Computed values

Compound & Symmetry & Case & Theory & Remark & ΔEf [eV] \\
\hline
Sc4InBiO & P21/m, No. 11 & neutral vacancy on the oxygen sublattice, 28-atom cell, chemical potentials of the pure elements & MACE-MPA-0 (machine-learned potential) & - & 6.21 \\
BeCdSe2 & I-42d, No. 122 & neutral vacancy on the beryllium sublattice, 32-atom cell, chemical potentials of the pure elements & DFT-PBEsol & doubtful & 3.46 \\
Y6PAs5 & C2/m, No. 12 & neutral vacancy on the arsenic sublattice (site 3 of 3), 36-atom cell, chemical potentials of the pure elements & PET-OMat-S (machine-learned potential) & - & 3.02 \\
CaYPt2 & P4/mmm, No. 123 & neutral platinum antisite on the yttrium site, 32-atom cell, chemical potentials of the pure elements & DFT (r2SCAN) & - & 2.65 \\